DFT results

## am-InGaZnO$_4$, O atom (neighbours Zn at 1.97 Å (which has 4 O), Zn at 1.98 Å (4 O), In at 2.09 Å (5 O), Zn at 2.27 Å (4 O); 2.37 Å from the defect) at an O vacancy (charge 0; the missing O was bonded to 1 In and 3 Zn; nearest metals Zn at 1.7 Å, Zn at 1.9 Å, In at 2.0 Å, Zn at 2.5 Å and Ga at 3.5 Å)
LAK on r2SCAN geometries results
remark: such values missed their lab check; a learned potential made the glass; it may ionize in a larger cell
¹⁷O quadrupole coupling C_Q (eQV_zz/h): -1.92 MHz
quadrupolar asymmetry: 0.66